DFT results

In experiments on CuAlTe2 (chalcopyrite, I-42d), the Debye temperature is 303 K.
Task: estimate the SevenNet-0 (machine-learned potential) result for CuAlTe2 (space group Pmn21).
Answer: shear modulus (Hill average) 15.61 GPa, Young's modulus (Hill average) 42.27 GPa, Poisson's ratio (Hill average) 0.354, longitudinal speed of sound in a polycrystal 3.676 km/s, transverse speed of sound in a polycrystal 1.749 km/s and elastic Debye temperature 192.6 K

Task: estimate the SevenNet-0 (machine-learned potential) result for WCr6Si (space group Pm-3).
Answer: shear modulus (Hill average) 54.20 GPa, Young's modulus (Hill average) 150.7 GPa, elastic constant C11 319.2 GPa, elastic constant C12 184.4 GPa, elastic constant C44 46.82 GPa and Poisson's ratio (Hill average) 0.391

Q: What does EAM (force field) give for Mo6Ta2Ti (space group P-31m)?
A: The shear modulus (Hill average) is 97.65 GPa, the Young's modulus (Hill average) is 255.7 GPa, the elastic constant C11 is 358.2 GPa, the elastic constant C12 is 155.9 GPa, the elastic constant C13 is 153.6 GPa and the elastic constant C33 is 368.4 GPa.

Task: estimate the PET-MAD-S 1.6 (machine-learned potential) result for Ti2PbN (space group R-3m).
Answer: shear modulus (Hill average) 45.54 GPa, Young's modulus (Hill average) 120.2 GPa, elastic constant C11 190.1 GPa, elastic constant C12 107.2 GPa, elastic constant C13 60.84 GPa and elastic constant C33 172.0 GPa

Q: What does SevenNet-l3i5 (machine-learned potential) give for In2Er2La2O (space group I4/mmm)?
A: The shear modulus (Hill average) is 16.64 GPa, the Young's modulus (Hill average) is 45.98 GPa, the elastic constant C11 is 95.48 GPa, the elastic constant C12 is 61.10 GPa, the elastic constant C13 is 48.12 GPa and the elastic constant C33 is 82.00 GPa.

Q: What does MACE-MPA-0 (machine-learned potential) give for MgZn5S3Te3 (space group P3m1)?
A: The shear modulus (Hill average) is 12.57 GPa, the Young's modulus (Hill average) is 34.43 GPa, the elastic constant C11 is 63.03 GPa, the elastic constant C12 is 37.48 GPa, the elastic constant C13 is 25.44 GPa and the elastic constant C33 is 95.20 GPa.

Task: estimate the rev-vdW-DF2 result for Sn3Se2Te (space group P-3m1).
Answer: shear modulus (Hill average) 29.15 GPa, Young's modulus (Hill average) 72.74 GPa, Poisson's ratio (Hill average) 0.248, longitudinal speed of sound in a polycrystal 3.762 km/s, transverse speed of sound in a polycrystal 2.179 km/s and elastic Debye temperature 234.5 K

Q: What does MACE-MPA-0 (machine-learned potential) give for Pt9CrTi2 (space group P4/mmm)?
A: The shear modulus (Hill average) is 106.8 GPa, the Young's modulus (Hill average) is 279.7 GPa, the elastic constant C11 is 358.9 GPa, the elastic constant C12 is 186.1 GPa, the elastic constant C13 is 186.8 GPa and the elastic constant C33 is 354.4 GPa.

Q: What does PET-OMat-S+D3(BJ) (machine-learned potential) give for ditellurium iodide (space group C2/m)?
A: The shear modulus (Hill average) is 6.52 GPa, the Young's modulus (Hill average) is 17.42 GPa and the Poisson's ratio (Hill average) is 0.336.

Task: estimate the SevenNet-0 (machine-learned potential) result for YLaNa2S4 (space group P2/m).
Answer: shear modulus (Hill average) 21.13 GPa, Young's modulus (Hill average) 54.35 GPa, Poisson's ratio (Hill average) 0.286, longitudinal speed of sound in a polycrystal 4.548 km/s, transverse speed of sound in a polycrystal 2.489 km/s and elastic Debye temperature 284.6 K

Task: estimate the MACE-MPA-0 (machine-learned potential) result for IrFeZn6 (space group Pmm2) (remark: not the ground state).
Answer: shear modulus (Hill average) 37.12 GPa, Young's modulus (Hill average) 100.4 GPa, Poisson's ratio (Hill average) 0.353, longitudinal speed of sound in a polycrystal 4.121 km/s, transverse speed of sound in a polycrystal 1.964 km/s and elastic Debye temperature 274.1 K

Q: What does MACE-MPA-0 (machine-learned potential) give for Sn8Si7C (space group R3m)?
A: The shear modulus (Hill average) is 23.74 GPa, the Young's modulus (Hill average) is 63.72 GPa, the elastic constant C11 is 101.0 GPa, the elastic constant C12 is 50.14 GPa, the elastic constant C13 is 47.79 GPa and the elastic constant C33 is 112.5 GPa.

Task: estimate the SevenNet-0 (machine-learned potential) result for BiBeNa (space group P4/nmm).
Answer: shear modulus (Hill average) 7.45 GPa, Young's modulus (Hill average) 19.84 GPa, elastic constant C11 35.98 GPa, elastic constant C12 19.41 GPa, elastic constant C13 14.51 GPa and elastic constant C33 19.61 GPa

Task: estimate the r2SCAN meta-GGA result for CdGeN2 (space group I-42d).
Answer: shear modulus (Hill average) 73.22 GPa, Young's modulus (Hill average) 191.0 GPa, elastic constant C11 248.4 GPa, elastic constant C12 122.4 GPa and elastic constant C13 138.0 GPa

Task: estimate the DFT (PBEsol) result for ZrKRbCl6 (space group I-4).
Answer: shear modulus (Hill average) 4.20 GPa, Young's modulus (Hill average) 11.15 GPa, elastic constant C11 19.02 GPa, elastic constant C12 5.29 GPa and elastic constant C13 7.84 GPa

Task: estimate the PET-OMat-S (machine-learned potential) result for GaZnCu2Y4 (space group R-3m).
Answer: shear modulus (Hill average) 29.25 GPa, Young's modulus (Hill average) 76.01 GPa, elastic constant C11 108.3 GPa, elastic constant C12 44.30 GPa, elastic constant C13 37.93 GPa and elastic constant C33 111.3 GPa

Q: What does MACE-MPA-0 (machine-learned potential) give for Fe3Ta4 (space group P6/mmm)?
A: The shear modulus (Hill average) is 80.60 GPa, the Young's modulus (Hill average) is 213.8 GPa, the elastic constant C11 is 326.8 GPa, the elastic constant C12 is 165.1 GPa, the elastic constant C13 is 131.4 GPa and the elastic constant C33 is 336.5 GPa.

Task: estimate the SevenNet-l3i5 (machine-learned potential) result for L12 TiCo3 (space group Pm-3m).
Answer: shear modulus (Hill average) 41.28 GPa, Young's modulus (Hill average) 112.9 GPa, elastic constant C11 163.7 GPa, elastic constant C12 130.2 GPa, elastic constant C44 74.41 GPa and Poisson's ratio (Hill average) 0.367

Q: What does MACE-MPA-0 (machine-learned potential) give for La2Ni4GaSi3 (space group P-4m2)?
A: The shear modulus (Hill average) is 45.70 GPa, the Young's modulus (Hill average) is 119.0 GPa, the elastic constant C11 is 175.0 GPa, the elastic constant C12 is 43.48 GPa, the elastic constant C13 is 79.06 GPa and the elastic constant C33 is 147.3 GPa.

Q: What does r2SCAN meta-GGA give for ScCd2CuTe4 (space group I-42m) (on the lattice of CuCd2GaTe4)?
A: The shear modulus (Hill average) is 10.55 GPa, the Young's modulus (Hill average) is 29.78 GPa, the elastic constant C11 is 64.87 GPa, the elastic constant C12 is 52.17 GPa and the elastic constant C13 is 51.25 GPa.

Q: What does SevenNet-l3i5 (machine-learned potential) give for ScPt6Cd (space group P4/mmm) (on the lattice of ScPt6Zn)?
A: The shear modulus (Hill average) is 74.97 GPa, the Young's modulus (Hill average) is 203.5 GPa, the elastic constant C11 is 307.5 GPa, the elastic constant C12 is 204.9 GPa, the elastic constant C13 is 201.6 GPa and the elastic constant C33 is 303.6 GPa.

Q: What does PET-OMat-S (machine-learned potential) give for chromium diphosphide (space group P6_3/mmc)?
A: The shear modulus (Hill average) is 70.12 GPa, the Young's modulus (Hill average) is 177.7 GPa, the elastic constant C11 is 153.9 GPa, the elastic constant C12 is 82.70 GPa, the elastic constant C13 is 88.94 GPa and the elastic constant C33 is 414.0 GPa.

Task: estimate the SevenNet-0 (machine-learned potential) result for Nb6AlGa (space group P-4m2).
Answer: shear modulus (Hill average) 46.86 GPa, Young's modulus (Hill average) 128.3 GPa, elastic constant C11 240.2 GPa, elastic constant C12 125.4 GPa, elastic constant C13 126.6 GPa and elastic constant C33 238.7 GPa

Q: What does SevenNet-0+D3(BJ) (machine-learned potential) give for ScCuBe2Te4 (space group Aem2)?
A: The shear modulus (Hill average) is 6.71 GPa, the Young's modulus (Hill average) is 19.28 GPa, the highest zone-centre vibration of the computed cell is 425.1 cm⁻¹, the energy relative to the I-42m order is -1.653 meV/atom, the Poisson's ratio (Hill average) is 0.437 and the longitudinal speed of sound in a polycrystal is 3.395 km/s.

Q: What does PET-MAD-S 1.6 (machine-learned potential) give for K4Zn4As2BiSb (space group I4mm)?
A: The shear modulus (Hill average) is 16.64 GPa, the Young's modulus (Hill average) is 41.22 GPa, the elastic constant C11 is 54.66 GPa, the elastic constant C12 is 14.83 GPa, the elastic constant C13 is 16.02 GPa and the elastic constant C33 is 36.99 GPa.

Task: estimate the MACE-MPA-0 (machine-learned potential) result for Ga2ZnIr2Co2Cr (space group P4mm).
Answer: shear modulus (Hill average) 78.39 GPa, Young's modulus (Hill average) 207.2 GPa, elastic constant C11 326.5 GPa, elastic constant C12 95.80 GPa, elastic constant C13 162.1 GPa and elastic constant C33 249.8 GPa

Q: What does MACE-MPA-0+D3(BJ) (machine-learned potential) give for SnMgSb2O8 (space group C2/m)?
A: The shear modulus (Hill average) is 33.48 GPa, the Young's modulus (Hill average) is 86.98 GPa, the Poisson's ratio (Hill average) is 0.299, the longitudinal speed of sound in a polycrystal is 4.702 km/s, the transverse speed of sound in a polycrystal is 2.518 km/s and the elastic Debye temperature is 351.8 K.

Q: What does SevenNet-0 (machine-learned potential) give for ordered Rb0.8Na0.2H (space group R-3m)?
A: The shear modulus (Hill average) is 3.41 GPa, the Young's modulus (Hill average) is 9.47 GPa, the elastic constant C11 is 18.37 GPa, the elastic constant C12 is 15.09 GPa, the elastic constant C13 is 9.97 GPa and the elastic constant C33 is 22.30 GPa.

Task: estimate the MACE-MPA-0 (machine-learned potential) result for InNb6Ti (space group Amm2).
Answer: shear modulus (Hill average) 40.40 GPa, Young's modulus (Hill average) 111.6 GPa, Poisson's ratio (Hill average) 0.381, longitudinal speed of sound in a polycrystal 5.097 km/s, transverse speed of sound in a polycrystal 2.234 km/s and elastic Debye temperature 284.1 K

Task: estimate the PET-OMAD-S (machine-learned potential) result for La3In3ZrTe8 (space group R-3m) (on the lattice of Y3In3ZrTe8).
Answer: shear modulus (Hill average) 18.12 GPa, Young's modulus (Hill average) 45.25 GPa, elastic constant C11 49.41 GPa, elastic constant C12 14.12 GPa, elastic constant C13 23.19 GPa and elastic constant C33 52.02 GPa

Task: estimate the HISS result for infinite-layer NiYO2 (remark: doubtful).
Answer: shear modulus (Hill average) 67.23 GPa, Young's modulus (Hill average) 178.9 GPa, elastic constant C11 392.9 GPa, elastic constant C12 176.1 GPa, elastic constant C13 39.96 GPa and elastic constant C33 322.9 GPa

Q: What does PET-OMat-S (machine-learned potential) give for Al5Co (space group P4/mmm)?
A: The shear modulus (Hill average) is 30.83 GPa, the Young's modulus (Hill average) is 83.33 GPa, the elastic constant C11 is 170.2 GPa, the elastic constant C12 is 67.22 GPa, the elastic constant C13 is 62.37 GPa and the elastic constant C33 is 126.7 GPa.